Computed values

Compound  Symmetry  Functional  Density of states within about 0.4 eV of the Fermi energy [states/eV per atom]
Mn5Si3-type Zr₅Si₃  No. 193  DFT (PBEsol)  0.522